Calculated properties

With r2SCAN, we obtain for Sc5ZrCu4 (P4mm) (remark: the magnetic order is undecided) a largest atomic magnetic moment of 0.25 μB, a magnetization of 0.05 T, an abs(P(EF)) of 5 % and an energy of the lowest non-ferromagnetic order relative to the ferromagnetic state of 0.0 meV per magnetic atom.

With r2SCAN, we obtain for the (10-14) surface of IrO3 (R-3c) a surface energy γ of 1.04 J/m^2.

With r2SCAN, we obtain for the (115) surface of Pd15PtBi4 (P4/mmm) a surface energy γ of 1.06 J/m^2.

With r2SCAN, we obtain for MgZr3N (Pm-3m) a shear elastic modulus of 70 GPa and a tensile modulus of 178 GPa.